{"formula": "MnPtP", "sg": "F-43m, #216", "xc": "PET-OMat-S (machine-learned potential)", "bulk modulus B0 [GPa]": 122}